First-principles data

* cleavage of the Si–N bond of the silicon nitride cluster model Si(NH2)2(OH)-NHSiH3 by H3PO4 in aqueous solution, 4 further explicit waters, etchant at 1 mol/L, associative path: r²SCAN-D4/SMD//B3LYP-D4 (remark: this method missed its lab check) Gibbs energy of the fourth intermediate relative to the separated reactants (adduct, 25 °C) -49.1 kJ/mol, Gibbs energy of the fifth transition state relative to the separated reactants (2 H transfers, 25 °C) -44.1 kJ/mol, Gibbs energy of the fifth intermediate relative to the separated reactants (adduct, 25 °C) -80.4 kJ/mol, Gibbs energy of the sixth transition state relative to the separated reactants (Si-N breaks, 25 °C) -56.4 kJ/mol, Gibbs energy of the product complex relative to the separated reactants (25 °C) -109.5 kJ/mol